{"compound": "delta-MoN", "space_group": "P6_3mc", "method": "DFT (r2SCAN)", "electronic DOS in a window of about ±0.4 eV centered on the Fermi energy [states/eV per atom]": 0.365}
{"compound": "D03 AlFe3", "method": "WC", "magnetic moment [μ_B/atom]": 1.5, "experimental value": "saturation moment per atom = 1.3 μB"}
{"compound": "C10H2I2O2S2", "space_group": "P2_1/c", "method": "r²SCAN+D3(BJ)", "softest optical mode frequency at q = 0 (negative if unstable) [cm-1]": 12.24}
{"compound": "full-Heusler Fe2TiGe", "space_group": "Fm-3m", "method": "M06-SX", "theoretical band gap [eV]": 2.2}
{"compound": "Ru5Nb3Ti2", "space_group": "P4/mmm", "system": "[001]–[110] shear strain: +1.5%", "method": "AM05", "electronic DOS in a window of about ±0.2 eV centered on the Fermi energy [states/eV per atom]": 0.929}
{"compound": "Al2FeZr4O", "space_group": "P-3m1", "system": "in the Ti4FeAl2O lattice", "method": "GAM", "remark": "doubtful: it relaxed to a cell whose proportions differ from the given one's by over 8%", "electronic DOS in a window of about ±0.2 eV centered on the Fermi energy [states/eV per atom]": 0.777}
{"compound": "GaAl5N5As", "space_group": "P1", "system": "ε_biax = -1.2% in the (001) plane", "method": "DFT (PBEsol)", "electron band mass [mₑ]": 0.24}
{"compound": "kesterite SnZnCu2S4", "method": "r²SCAN0", "theoretical lowest direct bandgap [eV]": 2.354}
{"compound": "AlNiRu", "space_group": "P3m1", "method": "PET-OMat-S (machine-learned potential)", "C44 [GPa]": 75.54, "ν (Hill average)": 0.304, "polycrystalline P-wave velocity [km s⁻¹]": 5.970, "polycrystalline transverse sound velocity [km s⁻¹]": 3.166, "Debye characteristic temperature from elastic data [K]": 444.8}
{"compound": "Ba2IrPtO6", "space_group": "Fm-3m", "method": "DFT (PBEsol)", "electronic DOS in a window of about ±0.2 eV centered on the Fermi energy [states/eV per atom]": 1.117}
{"compound": "ZnCuYGe2", "space_group": "I4mm", "method": "PET-OMat-S (machine-learned potential)", "softest optical mode frequency at q = 0 (negative if unstable) [cm-1]": 49.49}
{"compound": "AlAuV4Si2", "space_group": "P-6m2", "method": "DFT (PBEsol)", "theoretical band gap [eV]": 0.0}